Calculated properties

PBE0-D3(BJ)//ωB97X-D3(BJ) gives the gas-phase ion-pair formation e⁻ + CuCl(NCMe) → CuCl⁻ + MeCN⁺ + e⁻ (NCMe: acetonitrile) (remark: not checked against measurements) a thermochemical threshold energy at 0 K of 12.20 eV. CCSD(T)//ωB97X-D3(BJ) predicts that the gas-phase ion-pair formation e⁻ + Si(vinyl)3 → Si(vinyl)2⁺ + C2H3⁻ + e⁻ (remark: not checked against measurements) has a thermochemical threshold energy at 0 K of 10.06 eV. PBE0-D3(BJ)//ωB97X-D3(BJ) gives the gas-phase dissociative electron attachment e⁻ + Rh(Me-amd)(C2H4) → Rh(Me-amd)⁻ + C2H4 (Me-amd: N,N'-dimethylacetamidinato) (remark: not checked against measurements; a ground state's spin is unsure) a thermochemical threshold energy at 0 K of 1.64 eV. r2SCAN-D4//ωB97X-D3(BJ) predicts that the gas-phase ion-pair formation e⁻ + nBuSH → nPr⁺ (rearranged) + CH2SH⁻ + e⁻ (parent molecule: 1-butanethiol) (remark: not checked against measurements) has a thermochemical threshold energy at 0 K of 9.94 eV. B2GP-PLYP-D3(BJ)//ωB97X-D3(BJ) gives the gas-phase electron-impact dissociative ionization P(NH2)2 + e⁻ → NH2⁺ + P(NH2) + 2e⁻ (remark: not checked against measurements; a ground state's spin is unsure) a thermochemical threshold energy at 0 K of 14.33 eV. CCSD(T)//ωB97X-D3(BJ) gives the gas-phase dissociative ionization e⁻ + Se(NH2)(OiPr) → Se(OiPr) + NH2⁺ + 2 e⁻ (remark: not checked against measurements) a thermochemical threshold energy at 0 K of 13.69 eV. r2SCAN-D4//ωB97X-D3(BJ) predicts that the gas-phase dissociative ionization e⁻ + CH2=CHCN → C2H3 + CN⁺ + 2 e⁻ (parent molecule: acrylonitrile) has a thermochemical threshold energy at 0 K of 19.40 eV. ωB97M-V//ωB97X-D3(BJ) gives the gas-phase dissociative ionization e⁻ + GeF4(NHMe2) → GeF4⁺ + HNMe2 + 2 e⁻ (remark: not checked against measurements) a thermochemical threshold energy at 0 K of 15.68 eV. B2GP-PLYP-D3(BJ)//ωB97X-D3(BJ) predicts that electron-impact polar dissociation of MnH gas to H⁻ + Mn⁺ (remark: not checked against measurements; a ground state's spin is unsure) has a thermochemical threshold energy at 0 K of 8.30 eV. ωB97M-V//ωB97X-D3(BJ) gives the gas-phase dissociative electron attachment e⁻ + Ru(C6H6)(C4H6) → Ru(C4H6)⁻ + C6H6 (ligand: butadiene) (remark: not checked against measurements) a thermochemical threshold energy at 0 K of 2.71 eV. ωB97M-V//ωB97X-D3(BJ) gives the gas-phase ion-pair formation e⁻ + Ir(CO)(PH3) → Ir(CO)⁻ + PH3⁺ + e⁻ (remark: not checked against measurements; unsure, as CCSD(T) disagrees; includes a large, rough spin-orbit shift) a thermochemical threshold energy at 0 K of 10.72 eV. r2SCAN-D4//ωB97X-D3(BJ) predicts that the gas-phase electron-impact dissociative ionization e + Sn(OH)4 → Sn(OH)3⁺ + OH + 2e (remark: not checked against measurements) has a thermochemical threshold energy at 0 K of 11.71 eV. ωB97M-V//ωB97X-D3(BJ) predicts that the gas-phase dissociative electron attachment e⁻ + SiHFBr → SiHF + Br⁻ (remark: not checked against measurements) has a thermochemical threshold energy at 0 K of -0.75 eV. PBE0-D3(BJ)//ωB97X-D3(BJ) predicts that the gas-phase dissociative electron attachment e⁻ + NiCpF → NiF⁻ + Cp (remark: not checked against measurements; a ground state's spin is unsure) has a thermochemical threshold energy at 0 K of 2.19 eV. PBE0-D3(BJ)//ωB97X-D3(BJ) predicts that the reaction ZrCl3(OSiH3)(g) + e⁻ → ZrCl3⁻(g) + SiH3O(g) (remark: not checked against measurements; a ground state's spin is unsure) has a thermochemical threshold energy at 0 K of 4.25 eV. B2GP-PLYP-D3(BJ)//ωB97X-D3(BJ) gives the electron-induced ion-pair dissociation of gaseous InCl2(OSiH3) into the InCl2⁻ anion and a rearranged SiH3O⁺ cation (remark: not checked against measurements) a thermochemical threshold energy at 0 K of 6.49 eV. PBE0-D3(BJ)//ωB97X-D3(BJ) gives the gas-phase electron-impact dissociative ionization SiHF2I + e⁻ → H⁺ + SiF2I + 2e⁻ (remark: not checked against measurements) a thermochemical threshold energy at 0 K of 17.38 eV. r2SCAN-D4//ωB97X-D3(BJ) gives the gas-phase dissociative ionization e⁻ + Ti(NMe2)(OH)3 → Ti(NMe2)(OH)2⁺ + OH + 2 e⁻ (remark: not checked against measurements) a thermochemical threshold energy at 0 K of 11.05 eV. PBE0-D3(BJ)//ωB97X-D3(BJ) predicts that the dissociative (e,2e) ionization of gas-phase B(PH3) to B⁺ and neutral PH3 (remark: not checked against measurements; a ground state's spin is unsure) has a thermochemical threshold energy at 0 K of 9.34 eV. PBE0-D3(BJ)//ωB97X-D3(BJ) predicts that the gas-phase dissociative electron attachment e⁻ + GeO → Ge + O⁻ (remark: not checked against measurements; an atom's spin-orbit lowering may be too small) has a thermochemical threshold energy at 0 K of 5.09 eV. CCSD(T)//ωB97X-D3(BJ) predicts that the gas-phase dissociative electron attachment e⁻ + BEt2Cl → BEt2 + Cl⁻ (remark: not checked against measurements) has a thermochemical threshold energy at 0 K of 1.83 eV. ωB97M-V//ωB97X-D3(BJ) gives the gas-phase dissociative ionization e⁻ + NHEt → MeCH=NH⁺ + H + 2 e⁻ (parent molecule: ethylaminyl radical) (remark: not checked against measurements) a thermochemical threshold energy at 0 K of 10.50 eV. PBE0-D3(BJ)//ωB97X-D3(BJ) gives the gas-phase dissociative ionization e⁻ + NiCl2(cod) → NiCl2⁺ + cod + 2 e⁻ (cod: 1,5-cyclooctadiene) (remark: not checked against measurements; a ground state's spin is unsure) a thermochemical threshold energy at 0 K of 12.52 eV. PBE0-D3(BJ)//ωB97X-D3(BJ) gives the gas-phase electron-impact dissociative ionization HNO3 + e⁻ → H⁺ + NO3 + 2e⁻ (parent molecule: nitric acid) a thermochemical threshold energy at 0 K of 17.80 eV.